ZrNiSb (P-6m2); DFT-r2SCAN; N(EF) 0.75 per eV per atom
La2Pd2Au (P4/mbm); DFT-r2SCAN; N(EF) 0.76 per eV per atom
Y2NiTe (Cmcm); DFT-r2SCAN; N(EF) 0.59 per eV per atom
Tl2Pd2US4 (C2/m); DFT-r2SCAN; N(EF) 0.20 per eV per atom